First-principles data

## ruthenium(0001) carrying a quarter monolayer of oxygen in hcp hollows, (2×2), band of the C-H stretch of CH3 bonded to N (the lower in wavenumber of 2 such; one mode per cell) at the reacting site after the step SiMe3(NMe2) → SiMe3* + NMe2*, 1.0 nm² per periodic cell
rev-vdW-DF2 results
remark: not checked against measurements; the product may have lower forms
out-of-plane IR intensity per cell: 4.7 km/mol

## β-Si3N4(0001) with 6.0 NH2 and 6.0 NH per nm², band of the C-C stretch of CH bonded to two C and Ru (mixed with the bend of CH bonded to two C and Ru; the higher in wavenumber of 2 such; 2 modes per cell) at the reacting site after the step N-H* + RuCp2 → N-Ru(C5H5)* + CpH, 1.5 nm² cell
r2SCAN+rVV10 results
remark: not checked against measurements; the product may have lower forms
out-of-plane IR intensity per cell: 1.0 km/mol